Calculated properties

With DFT (LDA), we obtain for Pd₇Pt₃ (C2/m) a density of states within about 0.2 eV of the Fermi level of 1.957 states/eV per atom.

Calculations on ordered Zr₀.₅Ti₀.₅Si₂(1 0 0) surface (Pmma) (3.6 Å thick film) with hybrid DFT (HSE06) (remark: doubtful) yield a density of states within about 0.2 eV of the Fermi level of 0.423 states/eV per atom.